r²SCAN+rVV10 gives P-4m2 InGaP2(112) [zincblende (110)] on Cmcm InI(111) a work of separation W$_{sep}$ of 0.66 J/m^2, a minimum distance across the interface d$_{min}$ of 2.74 Å and an interface dipole potential step ΔV of 0.29 eV.
r²SCAN+rVV10 predicts that Rh(110) [Fm$\bar{3}$m] on a MgTe(11$\bar{2}$0) [P6$_{3}$mc] substrate (remark: this method failed a lab check: work of separation) has a work of separation W$_{sep}$ of 2.19 J/m^2.
r²SCAN+rVV10 predicts that HfB$_{2}$(0001) [P6/mmm] on a Bi$_{2}$Se$_{3}$(0001) [R$\bar{3}$m] substrate (remark: this method failed a lab check: work of separation) has a work of separation W$_{sep}$ of 3.02 J/m^2.
r²SCAN+rVV10 predicts that GeS(100) [Pnma] on a BaAl$_{2}$O$_{4}$(0001) [P6$_{3}$22] substrate has a work of separation W$_{sep}$ of 0.77 J/m^2, a minimum distance across the interface d$_{min}$ of 1.91 Å and an interface dipole potential step ΔV of 2.84 eV.
r²SCAN+rVV10 predicts that Ag(111) deposited on MoSi$_{2}$(101) has a work of separation W$_{sep}$ of 2.39 J/m^2, a work of adhesion (limited to the metal's work of cohesion) of 2.39 J/m^2, a Young contact angle θ$_{Y}$ of 22 ° and an interfacial distance of 2.08 Å.
r²SCAN+rVV10 predicts that Mo(110) deposited on Sr-terminated SrHfO$_{3}$(010) (remark: this method failed a lab check: a work of adhesion's change between two substrates) has a work of separation W$_{sep}$ of 1.12 J/m^2, a work of adhesion (limited to the metal's work of cohesion) of 1.12 J/m^2 and a Young contact angle θ$_{Y}$ of 132 °.
r²SCAN+rVV10 gives P-6m2 TaN(10-11) on I4/mcm CuAl2(101) a work of separation W$_{sep}$ of 3.17 J/m^2, a minimum distance across the interface d$_{min}$ of 2.55 Å and a work function of the film minus that of the substrate of -0.57 eV.
r²SCAN+rVV10 gives MoTe$_{2}$(0001) [P6$_{3}$/mmc] on a Li$_{2}$O(111) [Fm$\bar{3}$m] substrate a work of separation W$_{sep}$ of 0.31 J/m^2, a minimum distance across the interface d$_{min}$ of 3.00 Å and an interface dipole potential step ΔV of 0.53 eV.